Calculated properties

Formula, Case, Method, Remark, Result
gaseous ZnH(NEt2), name: (diethylamido)hydridozinc, r2SCAN-D4//ωB97X-D3(BJ), not checked against measurements; the ion is at best metastable, electron affinity (adiabatic) -0.24 eV; negative-ion vertical detachment energy 0.84 eV
gaseous SiF4(PMe3), name: tetrafluoro(trimethylphosphine)silicon, ωB97M-V//ωB97X-D3(BJ), not checked against measurements; the ion is at best metastable; a dipole-bound anion wouldn't show in this basis, "electron affinity (adiabatic, anion in loosely held pieces) -0.28 eV"